Formula	Symmetry	Theory	Film's extinction coefficient k at 365 nm	Film's refractive index n at 365 nm
manganese hydride Mn8H5	P-3m1	r²SCAN, with independent particles	2.03	2.45
aluminum tantalum selenide AlTa2Se6	C2/m	r²SCAN+rVV10, with independent particles	0.90	2.44
intermetallic Co2Ni4Cu	R-3m	r²SCAN, with independent particles	3.21	1.53
holmium boride HoB	Cmcm	r²SCAN, with independent particles	1.57	2.04